Q: What does r²SCAN give for BaSrAt4 (Pm)?
A: The magnetic moment is 0.0 μ_B/atom.

Task: estimate the r2SCAN+rVV10 result for NaLiB2O4 (R3).
Answer: magnetic moment 0.0 μ_B/atom

Task: estimate the rev-vdW-DF2 result for DySI (#59) (remark: 4f moments left out).
Answer: magnetic moment 0.0 μ_B/atom

Q: What does r²SCAN give for VMo$_2$C$_2$ (#60)?
A: The magnetic moment is 0.0 μ_B/atom.

Q: What does GGA-PBEsol give for K2RhAs2 (Cmcm)?
A: The magnetic moment is 0.0 μ_B/atom.

Task: estimate the r2SCAN+rVV10 result for Mg3Cd3Se2S4 (P-4m2).
Answer: magnetic moment 0.0 μ_B/atom

Q: What does r2SCAN+rVV10 give for La$_2$CCl$_2$ (#166)?
A: The magnetic moment is 0.0 μ_B/atom.

Q: What does r2SCAN+rVV10 give for LaAcCr$_2$O$_6$ (#136)?
A: The magnetic moment is 0.0 μ_B/atom.